Compound	System	Theory	Remark	Onset energy of the oxygen K-edge NEXAFS spectrum at the 0.25 Mb level [eV]	Spectral centroid E<sub>c</sub> of the oxygen K-edge absorption in the range 528 to 548 eV [eV]	O K-edge XAS peak position (1st of 3 peaks) [eV]	E<sub>peak</sub> (O K-edge XAS, 2nd of 3 peaks) [eV]	Energy of the 3rd of 3 peaks in the O K-edge XAS spectrum [eV]
low-density a-InGaZnO<sub>4</sub> model with ρ = 5.53 g·cm⁻³	O atom (neighbours Zn at 1.96 Å (which has 4 O), In at 2.08 Å (4 O), In at 2.13 Å (5 O), In at 2.46 Å (5 O); 2.51 Å from the defect) at an O vacancy (charge +2; the missing O was bonded to 1 In, 1 Ga and 1 Zn; nearest metals Ga at 2.0 Å, Zn at 2.1 Å, In at 2.3 Å, Ga at 2.6 Å and Ga at 3.3 Å), 1 eV broadening, energies calibrated against the measured ZnO peak	LAK with a full core hole on r2SCAN geometries	such values missed their lab check; a learned potential made the glass; includes a lasting rearrangement of the glass	531.18	538.01	535.2	537.6	541.8